Computed values

Meep, on r²SCAN with the gap of HSE06 predicts that Ga2Cd3Si2P4S4 in #81 has a metalens zone efficiency at 633 nm of 76 %.
Meep, on r²SCAN with the gap of HSE06 gives Mo2WAlLiO8 in #36 a metalens zone efficiency at 633 nm of 69 %.